When a free-standing (001) film of 6 cation layers cut from polar orthorhombic (Pca21) HfO2 (polar axis c, 1×2 cell, with 2 × (OH⁻ added on the positive face and H⁺ added on the negative face), doped with 2 Lu for Hf and 1 O vacancy per 52 Å² cell, dopants in the outermost cation layer at the polarization's positive face) is calculated with one-shot HSE06 on r²SCAN+rVV10 orbitals and geometries (remark: the same calculation in r2SCAN+rVV10 missed its lab check; includes a lasting rearrangement of the host), the segregation energy from the film's middle (negative if favorable) is 0.112 eV per Lu.